DFT results

| crystal | space group | system | theory | result |
|---|---|---|---|---|
| tetragonal ScRh$_{2}$Ni | #123 | Ir atom occupying a Rh lattice site, substituted fraction x = 1/16 | r2SCAN meta-GGA | substitution energy 0.0 eV |
| monoclinic Hf$_{4}$Ta$_{2}$Al$_{3}$C$_{3}$ | #15 | - | r2SCAN+SOC | density of states within about 0.4 eV of the Fermi level 0.311 states/eV per atom |
| tetragonal Mg$_{2}$HfPd$_{9}$ | #123 | neutral Pd monovacancy (site 2 of 4), 48 atoms per supercell | r2SCAN meta-GGA | density of states within about 0.4 eV of the Fermi level 0.711 states/eV per atom |
| monoclinic Ta$_{3}$GeSi$_{5}$ | #5 | - | SevenNet-l3i5 (machine-learned potential) | shear modulus (Hill average) 81.49 GPa; Young's modulus (Hill average) 209.2 GPa; Poisson's ratio (Hill average) 0.283; longitudinal speed of sound in a polycrystal 5.379 km/s; transverse speed of sound in a polycrystal 2.958 km/s; elastic Debye temperature 398.3 K |
| triclinic MnAsSe$_{2}$S$_{2}$ | #2 | - | r2SCAN+rVV10 | net magnetic moment 0.4 μB per atom |
| V6IrAl | Pm-3 | neutral V-on-Ir antisite, 32-atom cell, from the pure elements | PET-OMAD-S (machine-learned potential) | formation energy 2.4 eV |
| triclinic ordered BaSe$_{1.5}$S$_{0.5}$ | #1 | neutral Se monovacancy (site 2 of 3), 36-atom cell, μ$_{i}$ = μ$_{i}$(pure element) | DFT (PBEsol) | formation energy 0.7 eV |
| hexagonal RuSnPb$_{7}$ | #174 | - | PBEsol+DMFT | largest lasting moment of a d shell in the paramagnet 0.297 μB; largest instantaneous moment of a d shell 1.527 μB; mass enhancement of the quasiparticles 1.141 |